Simulation summary

When monoclinic Rb3Co2F9 (space group C2) is calculated with HSE06 hybrid DFT, the calculated band gap is 4.07 eV.

We ran r2SCAN meta-GGA on monoclinic SrPu(PO4)2 (space group C2/m) and found that its conduction-band density-of-states effective mass is 20 mₑ, its effective density of states at the conduction band edge at room temperature is 2.3e+21 cm⁻³, its CB1–CB2 separation within the CBM spin channel is 0.53 eV, its separation between the spin-up and spin-down conduction band minima is 0.92 eV, its effective hole mass is 12 mₑ and its valence band DOS mass is 11 mₑ.

We ran r²SCAN+rVV10 on cubic NaAg3VSe4 (space group P-43m) and found that its atomic volume is 26.3 Å^3/atom.

When hexagonal Ba2NiSi3 (space group P-62m) is calculated with r2SCAN meta-GGA, the closest Ni–Si contact distance is 2.39 angstrom, the closest Ba–Ni contact distance is 3.29 angstrom and the closest Ba–Si contact distance is 3.34 angstrom.

We ran r2SCAN meta-GGA on Ba2Ir3InSn4 (space group P-4m2) and found that its interband contribution to ε2 at 0.5 eV is 59, its interband contribution to ε2 at 0.75 eV is 38, its interband contribution to ε2 at 1 eV is 28, its interband contribution to ε2 at 1.25 eV is 24, its interband contribution to ε2 at 1.5 eV is 21 and its interband contribution to ε2 at 2 eV is 15.

We ran r2SCAN meta-GGA on tetragonal Y2Pt4Zn3Al (space group P-4m2) and found that its number of electrons in occupied 3p states per Al atom is 2.4 and its occupied Al 3p band center relative to the Fermi level is -3.75 eV.

When orthorhombic Na2AlUS5 (space group Cmc2_1) is calculated with r2SCAN meta-GGA, the Al-site Vzz is -3.43 ×10²¹ V/m², the electric field gradient asymmetry η at the aluminum nucleus is 0.28, the magnitude of e²qQ/h at the Al site is 12.2 MHz and the highest zero-field quadrupole resonance frequency of the Al nuclei is 3.60 MHz.

When tetragonal Ba2Fe2OS2F2 (space group I4/mmm) is calculated with r2SCAN meta-GGA, the O-site Vzz is -4.73 ×10²¹ V/m², the electric field gradient asymmetry η at the oxygen nucleus is 0.08, the magnitude of e²qQ/h at the O site is 2.93 MHz, the highest zero-field quadrupole resonance frequency of the O nuclei is 0.877 MHz, the S-site Vzz is -2.72 ×10²¹ V/m² and the electric field gradient asymmetry η at the sulfur nucleus is 0.00.

We ran r2SCAN meta-GGA on hexagonal RaHg5 (space group P6/mmm) and found that its atomic volume is 29.8 Å^3/atom.

When monoclinic Hf2NiSb (space group P2_1/m) is calculated with r2SCAN meta-GGA, the number of electrons in occupied 5d states per Hf atom is 3.1, the occupied Hf 5d band center relative to the Fermi level is -2.29 eV, the number of electrons in occupied 3d states per Ni atom is 8.8, the occupied Ni 3d band center relative to the Fermi level is -2.47 eV, the number of electrons in occupied 5s states per Sb atom is 1.5 and the occupied Sb 5s band center relative to the Fermi level is -10.63 eV.

We ran r2SCAN meta-GGA on tetragonal SrFeGe3 (space group I4mm) and found that its avg. Bader vol. (Sr) is 18.2 Å3, its avg. Bader vol. (Fe) is 15.3 Å3 and its avg. Bader vol. (Ge) is 22.1 Å3.

When monoclinic NaTl2PaS4 (space group P2/m) is calculated with HSE06 hybrid DFT, the calculated smallest direct band-gap energy Eg,dir is 2.25 eV, the calculated energy gap including spin-orbit interaction is 1.54 eV and the calculated direct band gap with SOC is 1.96 eV.

When tetragonal Tl2TiBr5Cl (space group I4mm) is calculated with r²SCAN+rVV10, the number of electrons in occupied 3p states per Cl atom is 5.4 and the occupied Cl 3p band centre relative to the VBM is -2.34 eV.

We ran r2SCAN meta-GGA on Sc3AlC4 (space group Immm) and found that its maximum ρλ over the transport axes is 27.0 ×10⁻¹⁶ Ω m².

We ran r2SCAN meta-GGA on hexagonal La10Ge3P3 (space group P-62m) and found that its number of electrons outside the atoms per formula unit is 0.50.

We ran r2SCAN meta-GGA on tetragonal LaBi2O4Cl (space group P4/mmm) and found that its electron effective mass in the ab plane is 0.25 mₑ and its conduction-band effective mass along c is 0.59 mₑ.

We ran HSE06 hybrid DFT on rhombohedral Rb4VF6 (space group R-3c) and found that its calculated band gap is 2.75 eV.

We ran r²SCAN+U+rVV10 on rhombohedral KSr3Cu4Cl12 (space group R32) and found that its magnetic moment per atom is 0.05 μB per atom.

When monoclinic Rb3TlPa2Se6 (space group C2/m) is calculated with r²SCAN+rVV10, the formation energy is -1.48 eV/atom.

We ran r2SCAN meta-GGA on orthorhombic Sr3Ga3Al2 (space group Cmcm) and found that its maximum ρλ over the transport axes is 79.2 ×10⁻¹⁶ Ω m².

We ran r2SCAN meta-GGA on orthorhombic Ba5SrZn6 (space group Cmmm) and found that its avg. Bader vol. (Ba) is 31.1 Å3, its avg. Bader vol. (Sr) is 23.1 Å3 and its avg. Bader vol. (Zn) is 36.5 Å3.

When V2PdGa (space group P4/mmm) is calculated with r2SCAN meta-GGA, the average imaginary part of the interband relative permittivity (800–2500 nm) is 29.

We ran r2SCAN meta-GGA on tetragonal Zr2CrIr2CuAl2 (space group P-4m2) and found that its avg. Bader vol. (Zr) is 12.7 Å3, its avg. Bader vol. (Cr) is 13.7 Å3, its avg. Bader vol. (Ir) is 27.8 Å3, its avg. Bader vol. (Cu) is 14.6 Å3 and its avg. Bader vol. (Al) is 8.4 Å3.

We ran r2SCAN meta-GGA on hexagonal Y3Mg3CuAgGa (space group P-6) and found that its Drude plasma frequency is 3.02 eV, its root-mean-square Fermi velocity is 3.32 ×10⁵ m/s, its bulk resistivity × electron mean free path is 19.1 ×10⁻¹⁶ Ω m², its minimum plasma frequency is 2.61 eV, its highest plasma frequency ωp in any direction is 3.70 eV and its resistivity scaling figure of merit ρλ for the best axis is 11.9 ×10⁻¹⁶ Ω m².

When Pd3Bi2S2 (space group I213) is calculated with r2SCAN meta-GGA, the N(EF) including spin-orbit coupling is 0.25 per eV per atom.

We ran r2SCAN meta-GGA on tetragonal Ta3Ga (space group I-4) and found that its atomic volume is 17.4 Å^3/atom.

We ran r2SCAN meta-GGA on orthorhombic Mg8PdIn2 (space group Immm) and found that its maximum ρλ over the transport axes is 15.7 ×10⁻¹⁶ Ω m².

When monoclinic InTeS (space group P2_1/c) is calculated with r²SCAN+rVV10, the C11 is 73.9 GPa, the C12 is 24.4 GPa, the C13 is 32.5 GPa, the C22 is 43.2 GPa, the C23 is 29.9 GPa and the C33 is 58.1 GPa.

We ran r2SCAN meta-GGA on monoclinic Ni8PdPt6 (space group C2/m) and found that its electronic DOS at the Fermi energy is 0.90 per eV per atom.

When La2GaP (space group Cmcm) is calculated with r²SCAN+rVV10, the Ga-site Vzz is -3.05 ×10²¹ V/m², the electric field gradient asymmetry η at the gallium nucleus is 0.38, the magnitude of e²qQ/h at the Ga site is 12.6 MHz, the highest zero-field quadrupole resonance frequency of the Ga nuclei is 6.45 MHz, the P-site Vzz is -0.74 ×10²¹ V/m² and the electric field gradient asymmetry η at the phosphorus nucleus is 0.23.

We ran r2SCAN meta-GGA on rhombohedral K3In3RhO8 (space group R-3m) and found that its magnetic moment per atom is 0.07 μB per atom.

We ran r2SCAN meta-GGA on cubic Ba3Rh4Sn4 (space group I-43m) and found that its elastic shear modulus is 33.6 GPa, its Young's modulus is 88.0 GPa, its Poisson ratio is 0.31, its mass density is 7.65 g/cm3, its bulk modulus B is 76.3 GPa and its universal elastic anisotropy (AU) is 0.00.